aq. H2O2 oxidation of Ge(SiH3)2(OH)-SiH3 (Ge-Si bond, SiGe cluster model), microsolvated by 3 additional H2O, c(etchant) = 1 mol/L, oxidation in multiple steps
functional: ωB97M-V/C-PCM//B3LYP-D4
remark: this method missed its lab check; the change with temperature is unreliable; ωB97M-V's barriers for Ge and SiGe are far above those from measured etch rates
log10 of the reaction rate per bond in 1/s from the Eyring equation at 80 °C with 1 M etchant: -1.4

Ge–Si oxidation reaction between HO2⁻ and the GeH2(SiH3)–SiH3 molecular cluster model of SiGe in aqueous solution, microsolvated by 4 additional H2O, c(etchant) = 1 mol/L, oxidation in multiple steps
functional: PBE0-D3(BJ)/SMD//B3LYP-D4
remark: this method missed its lab check; the change with temperature is unreliable; ωB97M-V's barriers for Ge and SiGe are far above those from measured etch rates
log10 of the reaction rate per bond in 1/s from the Eyring equation at 80 °C with 1 M etchant: 4.0

the aqueous cleavage of the Si-O bond of Si(CH3)F2-OSiH3 (a cluster model of a low-k organosilicate) by acid hydrolysis with H3O⁺, 3 further explicit waters, etchant at 1 mol/L, associative path
functional: PBE0-D3(BJ)/SMD//B3LYP-D4
remark: this method missed its lab check; the change with temperature is unreliable; probably too high, as the hydronium must stay beside the bond
log10 of the reaction rate per bond in 1/s from the Eyring equation at 80 °C with 1 M etchant: -3.1
log10 of the reaction rate per bond in 1/s from the Eyring equation at 160 °C with 1 M etchant: -2.1

aqueous-phase HO2⁻ oxidation of the Si-H bond, with SiH2(NH2)-H as a cluster model of hydrogen-rich nitride or polysilazane, microsolvated by 3 additional H2O, c(etchant) = 1 mol/L, oxidation in multiple steps
functional: r2SCAN-D4/SMD//B3LYP-D4
remark: this method missed its lab check; the change with temperature is unreliable; probably overstates the barrier, as another protonated group would leave first
log10 of the reaction rate per bond in 1/s from the Eyring equation at 80 °C with 1 M etchant: 5.1